Computed values

DFT-HSE06 run on W(S0.936O0.064)2 (R3m, rhombohedral), random solid solution finished: Ec(k ≈ (0.33, 0.33, 0)) − E_VBM = 1.66 eV
DFT-HSE06 run on Sr0.65Ca0.35WO4 (I41/a, tetragonal), random solid solution finished: Ec(k ≈ (0.36, 0.54, 0)) − E_VBM = 6.14 eV
DFT-HSE06 run on Mo0.361W0.639Se2 (P63/mmc, hexagonal), random solid solution finished: K-point conduction-band edge measured from the valence-band top = 1.65 eV
DFT-HSE06 run on Cu2ZnSi0.875Sn0.125S4 (Pmn21), random alloy finished: Ec(k ≈ (0, 0, 0.4)) − E_VBM = 2.89 eV
DFT-HSE06 run on GaPAs (As content 36.4%) (F-43m, cubic), random solid solution finished: L-point conduction-band edge relative to the valence-band top = 2.19 eV, Ec(k ≈ (0.35, 0.35, 0.35)) − E_VBM = 2.39 eV
DFT-HSE06 run on GeS0.5Se0.5 (Pnma), random alloy finished: Ec(k ≈ (0, 0.36, 0)) − E_VBM = 1.54 eV, Ec(k ≈ (0, 0.48, 0.09)) − E_VBM = 1.59 eV, Ec(k ≈ (0, 0.38, 0.22)) − E_VBM = 1.61 eV
DFT-HSE06 run on Ti0.359Zr0.641S2 (P-3m1, trigonal), random solid solution finished: Ec(k ≈ (0, 0.35, 0.33)) − E_VBM = 1.46 eV
DFT-HSE06 run on Mo0.75W0.25Se2 (P63/mmc, hexagonal), random solid solution finished: K-point conduction-band edge measured from the valence-band top = 1.59 eV
DFT-HSE06 run on Ge0.875Zn0.125Se (Pnma, orthorhombic), random solid solution finished: Ec(k ≈ (0, 0.31, 0.23)) − E_VBM = 1.84 eV
DFT-HSE06 run on Zr0.9Hf0.1O2 (P21/c, monoclinic), random solid solution finished: Ec(k ≈ (0.45, 0, 0.14)) − E_VBM = 5.24 eV
DFT-HSE06 run on La0.125Bi0.875VO4 (I41/amd, tetragonal), random solid solution finished: energy gap to the conduction band edge at the zone-boundary point k = (0.5, 0, 0.5) = 4.01 eV, Eg to the CB edge at Γ = 4.28 eV
DFT-HSE06 run on Mg0.5Zn0.5SiP2 (I-42d), random alloy finished: Ec(k ≈ (0.1, 0, 1)) − E_VBM = 2.28 eV